Computed values

When Au2 Ga4 Mn1 Re1 (C2/m, No. 12) is calculated with GGA-PBEsol, the mean distance from Mn to its 12 nearest neighbours is 2.731 Å and the mean distance from Re to its 12 nearest neighbours is 2.730 Å.
We ran GGA-PBEsol on Co3 Fe1 Mn2 Pt4 (Amm2, No. 38) and found that its mean distance from Mn to its 12 nearest neighbours is 2.658 Å.
We ran GGA-PBEsol on Fe2Pt2PdMn2Ni (C2/m) and found that its mean distance from Mn to its 12 nearest neighbours is 2.640 Å.
When Co1 Fe2 Mn5 Pd1 (Cm, No. 8) is calculated with GGA-PBEsol (remark: doubtful), the mean distance from Mn to its 12 nearest neighbours is 2.496 Å and the mean distance from Co to its 12 nearest neighbours is 2.480 Å.
When B3 Mn1 (C2/m, No. 12) is calculated with r²SCAN, the mean distance from Mn to its 12 nearest neighbours is 2.210 Å.